When tetragonal P42/nmc Hf0.5Zr0.5O2 co-doped with Al on 6.25% of cation sites and Cl on 3.12% of anion sites (σ = 0, single SQS configuration, Hf15Zr15Al2O62Cl2) is calculated with PBEsol (remark: the same calculation in r2SCAN+rVV10 missed its lab check; the tetragonal cell is distorted, and is tetragonal only on average; the cell is held, and may deform if free), the mean static permittivity (at fixed strain) is 56.6, the lowest principal static permittivity (at fixed strain) is 19.4, the middle principal static permittivity (at fixed strain) is 54.4 and the highest principal static permittivity (at fixed strain) is 96.0.
We ran r2SCAN-D4/SMD//B3LYP-D4 on aqueous acid hydrolysis of the Si-H bond of Si(SiH3)2(OH)-H, a cluster model of silicon, with H3O⁺ (reactants plus 3 explicit H2O, etchant conc. 1 M, direct non-adduct route) (remark: this method missed its lab check; probably too high, as the hydronium must stay beside the bond) and found that its Gibbs energy of the reactant complex relative to the separated reactants (25 °C) is 26.7 kJ/mol, its Gibbs energy of the transition state relative to the separated reactants (Si-O forms, Si-H breaks and 2 H transfers, 25 °C) is 98.3 kJ/mol and its Gibbs energy of the product complex relative to the separated reactants (25 °C) is -40.2 kJ/mol.